DFT results

1. potassium hexafluorocobaltate(III) (Fm-3m), gap: own, wavelength: 589, thickness: 500: r2SCAN with independent particles and r2SCAN's gap electronic contribution to the relative permittivity at the independent-particle level 2.32